When H2SeO3 (P212121) is measured, the formation enthalpy is -0.90595 eV/atom (298 K).
Task: estimate the r2SCAN+rVV10 result for H2SeO3 (P-1).
Answer: enthalpy of formation -0.91 eV per atom

Task: estimate the r2SCAN+rVV10 result for InPb<sub>2</sub>Se<sub>4</sub>Tl (Cmcm).
Answer: enthalpy of formation -0.57 eV per atom

Task: estimate the r²SCAN result for Cu<sub>2</sub>LiS<sub>4</sub>Sn (I-42m).
Answer: enthalpy of formation -0.62 eV per atom

Q: What does r2SCAN+rVV10 give for Cs2AuInBr6 (Fm-3m)?
A: The enthalpy of formation is -1.25 eV per atom.

Task: estimate the r²SCAN result for Ag<sub>3</sub>Cs<sub>2</sub>P<sub>2</sub>Rb (R-3m).
Answer: enthalpy of formation -0.38 eV per atom

Experiment gives AgAsSe2 (phase not stated) a formation enthalpy of -54.4 kJ/mol (298 K, EMF).
Q: What does r²SCAN give for AgAsSe<sub>2</sub> (P2<sub>1</sub>/c)?
A: The enthalpy of formation is -0.11 eV per atom.

Task: estimate the r²SCAN result for Na<sub>4</sub>O<sub>3</sub>Zn (P-1).
Answer: enthalpy of formation -1.47 eV per atom

Task: estimate the r²SCAN result for O<sub>3</sub>PbTh (P4/nmm).
Answer: enthalpy of formation -2.99 eV per atom

Q: What does r2SCAN+U give for CrLiO<sub>4</sub>Tc (C222<sub>1</sub>)?
A: The enthalpy of formation is -2.13 eV per atom.

Q: What does r²SCAN give for AsMnTc (P-62m)?
A: The enthalpy of formation is -0.30 eV per atom.

Task: estimate the r2SCAN+rVV10 result for AlN<sub>2</sub>Sc (R-3m).
Answer: enthalpy of formation -1.80 eV per atom

Task: estimate the GGA-PBE result for Li7MgSi2 (P21/m).
Answer: enthalpy of formation -0.21 eV per atom

Task: estimate the r²SCAN result for CaYAu2Si2 (P-6m2).
Answer: enthalpy of formation -0.81 eV per atom

Task: estimate the r2SCAN+U result for Mn4NCl5 (I-4).
Answer: enthalpy of formation -1.20 eV per atom

Task: estimate the GGA-PBE result for Ir<sub>4</sub>Mg<sub>2</sub>TaV (R-3m).
Answer: enthalpy of formation -0.46 eV per atom

Q: What does GGA-PBE give for Ba<sub>3</sub>ClScSe<sub>4</sub> (I4/mcm)?
A: The enthalpy of formation is -2.04 eV per atom.

Task: estimate the r²SCAN result for LiO<sub>4</sub>Sr<sub>2</sub>Tl (P2/m).
Answer: enthalpy of formation -2.05 eV per atom

Q: What does r²SCAN give for Ag<sub>2</sub>O<sub>6</sub>RuSb (Pm)?
A: The enthalpy of formation is -0.96 eV per atom.

Q: What does r2SCAN+rVV10 give for cubic AuCl<sub>3</sub>Cs?
A: The enthalpy of formation is -1.27 eV per atom.

Q: What does GGA-PBE give for Ce<sub>2</sub>IrOs<sub>3</sub> (P6<sub>3</sub>/mmc)?
A: The enthalpy of formation is -0.35 eV per atom.

Q: What does r2SCAN+rVV10 give for CsCuLa<sub>2</sub>S<sub>4</sub> (Cmcm)?
A: The enthalpy of formation is -1.97 eV per atom.

Task: estimate the r2SCAN+rVV10 result for Lu<sub>2</sub>SnTe<sub>4</sub> (P2/c).
Answer: enthalpy of formation -1.17 eV per atom

Q: What does r²SCAN give for NaO<sub>8</sub>P<sub>2</sub>Ru (C2/m)?
A: The enthalpy of formation is -1.95 eV per atom.

Q: What does GGA-PBE give for KInTe2 (I-42d)?
A: The enthalpy of formation is -0.67 eV per atom.